Calculated properties

formula, symmetry, system, method, remark, result, observed
Co2VGa, No. 225, -, PBEsol, -, largest local moment 0.91 μB; Js 0.51 T; Fermi-level spin polarization magnitude 96 %; energy change from FM to the most stable non-FM ordering 61 meV per magnetic atom, saturation moment per atom = 0.487 μB (L2_1)
Na2ThP2, P-3m1, face: (0 0 1), PBE, -, {001} Wulff area fraction 54 %, -
ZrTe2, P63mc, -, r2SCAN+D4, -, net magnetization 0.00 Bohr magnetons per atom, -
OsB, No. 194, -, PBE, -, formation energy per atom 0.10 eV atom⁻¹, -
HfPdPb, No. 38, -, r2SCAN+rVV10, -, net magnetization 0.00 Bohr magnetons per atom, -
KP4N7, Pmn21, -, r2SCAN, -, density ρ 3.08 g/cc; formation energy ΔEcp relative to the most competing phases -30 meV/atom; E_coh per atom 4.64 eV atom⁻¹, -
MgRh2Te4, No. 12, -, r2SCAN, -, density ρ 7.16 g/cc; formation energy ΔEcp relative to the most competing phases 56 meV/atom; E_coh per atom 3.66 eV atom⁻¹; Fermi-level density of states 0.24 per eV per atom, -
Pr2ZnGeO6, No. 148, -, r2SCAN, -, density ρ 7.30 g/cc; formation energy ΔEcp relative to the most competing phases 15 meV/atom, -
Sr2AlNbO6, R-3m, -, r2SCAN, -, net magnetization 0.00 Bohr magnetons per atom, -
"Si: the Si(001) surface with 1 B, 1 C, 1 Si and 1 H added, structure 48961c", -, -, our DFT code (PBEsol), -, ΔE vs. initial structure -1.67 eV, -
GaHf2N3, No. 11, -, r2SCAN, -, volume 15.4 Å^3/atom, -
LiPr2Ni2, No. 127, -, r2SCAN, -, density ρ 6.18 g/cc; formation energy ΔEcp relative to the most competing phases 42 meV/atom; Fermi-level density of states 0.75 per eV per atom, -
Gd2TeS2, No. 71, -, r2SCAN+rVV10, -, density ρ 5.45 g/cc; formation energy ΔEcp relative to the most competing phases 32 meV/atom; E_coh per atom 5.56 eV atom⁻¹, -
Si(111) surface with 2/3 ML F and 1/3 ML SH, -, -, VASP (PBE), counted from the hydrogen-terminated face, Δ(surface stress) -0.172 N/m, -
Pb2UO5, P2/m, -, r2SCAN, -, volume 16.3 Å^3/atom, -
BaIr2Sn2, I4/mmm, "(001) surface, another cut", r2SCAN, -, γ_surf 0.79 J/m², -
double perovskite Ca2ZnTeO6, -, -, r2SCAN, -, density ρ 5.21 g/cc; formation energy ΔEcp relative to the most competing phases 35 meV/atom; E_coh per atom 4.74 eV atom⁻¹, -
ThN2H2, No. 62, -, r2SCAN+rVV10, -, volume 11.3 Å^3/atom, -
Cs2Cd3Te4, No. 72, -, r2SCAN, -, formation energy per atom -0.89 eV atom⁻¹, -
KTh2C2Te2, C2/m, (001) surface, r2SCAN+rVV10, -, work function Φ 0.87 eV, -
CH2O2, No. 33, -, r2SCAN, -, formation energy per atom -0.91 eV atom⁻¹, -
"SiC: 4H-SiC with 3 C removed, structure e53682", -, -, our DFT code (PBEsol), -, ΔE vs. initial structure -0.48 eV, -
Σ5(210) GB in Ag with two C solutes, -, -, PBE, -, grain boundary energy -1.16 J/m²; interfacial work of separation 0.972 J/m²; segregation energy of the most weakly bound solute -3.45 eV; GB expansion 0.796 Å, -
ThPtAlGe2, I4mm, -, r2SCAN+rVV10, -, net magnetization 0.00 Bohr magnetons per atom, -